Calculated properties

an O vacancy in amorphous InGaZnO4 (cooled at 270 K/ps), 168-atom sample no. 1 / HISS + transition-state theory with r2SCAN prefactors (remark: a learned potential made the glass; not checked against measurements; corrected for the glass's own relaxation) / log10 of the diffusivity's Arrhenius prefactor in cm²/s (charge +2, 100 to 400 °C): -0.7
V_O defect in amorphous In-Ga-Zn oxide, In/Ga/Zn = 5/1/6, 162-atom sample no. 3 / HSE06 + transition-state theory with r2SCAN prefactors (remark: a learned potential made the glass; not checked against measurements; corrected for the glass's own relaxation) / log10 of the diffusivity's Arrhenius prefactor in cm²/s (charge +2, 100 to 400 °C): -2.3
an O vacancy in amorphous Ga-Zn oxide (Ga:Zn = 5:1), 174-atom sample no. 1 / DD-PBE0 + transition-state theory with r2SCAN prefactors (remark: a learned potential made the glass; not checked against measurements; corrected for the glass's own relaxation; a lower path may be missing) / log10 of the diffusivity's Arrhenius prefactor in cm²/s (charge +2, 100 to 400 °C): -1.7
an O vacancy in amorphous In-Zn oxide (In:Zn = 5:1), 174-atom sample no. 6 / HISS + transition-state theory with r2SCAN prefactors (remark: a learned potential made the glass; not checked against measurements) / log10 of the diffusivity's Arrhenius prefactor in cm²/s (charge +2, 100 to 400 °C): -0.7